formula  symmetry  case  method  remark  result
rhombohedral V2NbTaO6  #146  Mo_V (site 1 of 2), 1/8 substitution  optPBE-vdW  doubtful: it includes the strain energy of another functional's geometry  substitutional energy 1.63 eV
(100) monoclinic Zn2Ni6Pt surface  #12  11.3 Å thick  HSE  -  calculated electronic band gap 0.00 eV
trigonal In2Te  #164  -  GGA-PBEsol  doubtful  DOS near E_F (about ±0.4 eV) 0.307 states/eV per atom
tetragonal NiPt3Zr2Si4  #115  -  r²SCAN  -  unit-cell parameter a 3.837 angstrom; c lattice constant 10.58 angstrom
(110) tetragonal Ag8Au surface  #139  18.2 Å thick  GGA-PBEsol  -  workfunction 4.43 eV
(10-10) trigonal RhLiRb2Br6 surface  #164  18.9 Å thick  TM  doubtful: it includes the strain energy of another functional's geometry  surface energy per unit area 0.14 J/m²
(010) monoclinic Al2GaP2Sb surface  #8  8.0 Å thick  HSE  -  ionization potential 5.79 eV
orthorhombic Ru3IrO8  #71  -  GGA-PBEsol  -  K_0 290 GPa
(100) monoclinic In4PdSr surface  #11  13.2 Å thick  GGA-PBEsol  -  surface energy per unit area 0.85 J/m²
tetragonal Al5CoRu4  #123  -  r²SCAN  -  volume 12.9 Å³/atom
tetragonal Pd5Zr3  #123  -  GGA-PBEsol  -  K_0 167 GPa
BaCaZn2Sn2  P-3m1  (11-20) surface, 9.3 Å film  GGA-PBEsol  -  surface energy per unit area 0.71 J/m²